DFT results

Y6PtSe3S2 (space group C2/m)
functional: r²SCAN
average volume per atom: 23.3 Å³ per atom

SrLaAuS3 (space group #63)
functional: r²SCAN
average volume per atom: 24.7 Å³ per atom